Computed values

According to rMS-RPBEl, Sn2Be2PAs3 (space group C2, monoclinic) has a me* of 0.32 m0. At the rVV10 level, PbB2SO2F2 (space group Cm) shows a me* of 0.54 m0. According to DFT (PBEsol), TiLi2K2Se4 (space group C222, orthorhombic) (remark: doubtful) has a me* of 1.43 m0. At the r2SCAN+D3(BJ) level, CdPSeS2 (space group C2/m) shows a me* of 0.26 m0. According to r2SCAN meta-GGA, BaSrTiSe4 (space group P21/m) has a me* of 1.40 m0. At the rev-vdW-DF2 level, CdCa4SrTe6 (space group C2/m, monoclinic) (remark: doubtful) shows a me* of 0.81 m0. According to HSE06 hybrid DFT, Cu2CdSnSe3Te (space group Cm) has a me* of 0.08 m0. At the DFT (PBEsol) level, Ga3LiAs2Te2 (space group P-4m2, tetragonal) shows a me* of 0.07 m0.